Calculated properties

amorphous InGaZnO4, O atom (bonded to 2 Ga and 1 Zn; to 2 Ga and 2 Zn without the defect; 3.64 Å from the defect) at interstitial H (charge +1; as a hydroxyl; nearest metals Ga at 2.4 Å, Zn at 2.4 Å, Zn at 2.5 Å, Zn at 2.8 Å and Ga at 2.9 Å) | r²SCAN (remark: not checked against measurements; a learned potential made the glass; without the cell's charged background, about 0.2 eV higher per unit of positive charge; with the core hole its sign may differ) | initial-state O 1s core-level binding energy shift relative to the O average in the defect-free film 0.11 eV | initial-state ΔBE(O 1s) vs. the same atom without the defect -0.14 eV